DFT results

Crystal; Space group; Case; Theory; Remark; Result
Co2 Fe1 Mn1 Si2; P2_1/c, #14; 2/2 SL; r²SCAN; -; calculated band gap 0.00 eV
B1 Fe1 Mn1; P4/mbm, #127; 1/1 SL; PBEsol+SOC; -; net moment 0.51 μB/atom
Cr1 Fe1 Ni8; P4/n, #85; 2/2 SL; PBEsol; doubtful; energy of formation -0.02 eV/atom
Te2 V1; P-3m1, #164; -; HSE06; -; calculated band gap 0.00 eV
In1 Zr3; Pm-3n, #223; -; revTPSS; doubtful: it includes the strain energy of another functional's geometry; energy of formation -0.27 eV/atom
Sc2CoNiZn2; Pmma; 1 + 1 superlattice; PBEsol; -; volume 14.4 Å³/atom
B2 PdAl; -; -; SG4; -; volume 14.1 Å³/atom
Ba3 S1 Se1 Te1; P2/c, #13; 2/2 SL; HSE06; -; calculated band gap 2.52 eV